First-principles data

Al₄In₃P₄Sb₃ (R3m)
functional: GGA-PBEsol
softest optical mode frequency at q = 0 (negative if unstable): 22.39 1/cm

NbSc₃O (Pm3̄m)
functional: MACE-MPA-0 (machine-learned potential)
softest optical mode frequency at q = 0 (negative if unstable): 38.89 1/cm

CuNb₂ (I4/mcm)
functional: GGA-PBEsol
softest optical mode frequency at q = 0 (negative if unstable): 101.5 1/cm

ZnI2 (P-3m1)
functional: HSE06+D3
softest optical mode frequency at q = 0 (negative if unstable): 47.62 1/cm

ZnPd₃O₆ (Cmmm)
functional: PET-OMat-S (machine-learned potential)
softest optical mode frequency at q = 0 (negative if unstable): 93.81 1/cm
average lattice thermal conductivity at 300 K: 15.07 W/mK
Tr(κ_L)/3 at 300 K with zero isotopic mass variance: 15.55 W/mK

Al4BSb5 (R3m)
functional: PET-OMAD-S (machine-learned potential)
softest optical mode frequency at q = 0 (negative if unstable): 35.30 1/cm

ordered In₀.₂₅Al₀.₇₅Sb (P3m1)
functional: HSE
softest optical mode frequency at q = 0 (negative if unstable): 35.69 1/cm

ScBrI₂ (C2/m), at 1.5 GPa
functional: MACE-MPA-0+D3(BJ) (machine-learned potential)
softest optical mode frequency at q = 0 (negative if unstable): 39.51 1/cm

Sn₂Ge₅C (Cmm2), +1.6% equibiaxial strain in (100), other strain components zero
functional: r²SCAN
softest optical mode frequency at q = 0 (negative if unstable): 70.07 1/cm

Ga₂PdCaSi (I4mm)
functional: PET-OMat-S (machine-learned potential)
softest optical mode frequency at q = 0 (negative if unstable): 109.1 1/cm

Pt₄Cu (I4/m), (001)-plane biaxial strain: -0.8%
functional: GGA-PBEsol
softest optical mode frequency at q = 0 (negative if unstable): 106.2 1/cm

Ga₅PAsSb₃ (R3m), at the lattice parameters of Al₅PAsSb₃
functional: r²SCAN
softest optical mode frequency at q = 0 (negative if unstable): 37.62 1/cm

PbAg₂SrGe (Imm2), at the lattice parameters of SrAg₂GaGe
functional: GGA-PBEsol
softest optical mode frequency at q = 0 (negative if unstable): 50.11 1/cm

GaBAs2 (P-4m2), at 6 GPa
functional: r²SCAN
softest optical mode frequency at q = 0 (negative if unstable): 115.3 1/cm
average lattice thermal conductivity at 300 K: 70.19 W/mK
κ_lat ⊥ c at 300 K: 75.12 W/mK
Tr(κ_L)/3 at 300 K with zero isotopic mass variance: 74.14 W/mK

PtTaGe (P2₁/m)
functional: HSE
softest optical mode frequency at q = 0 (negative if unstable): 67.69 1/cm

Ga7As5Sb2 (I-4m2)
functional: r²SCAN
softest optical mode frequency at q = 0 (negative if unstable): 43.83 1/cm
average lattice thermal conductivity at 300 K: 20.77 W/mK
κ_lat ⊥ c at 300 K: 24.21 W/mK
Tr(κ_L)/3 at 300 K with zero isotopic mass variance: 21.19 W/mK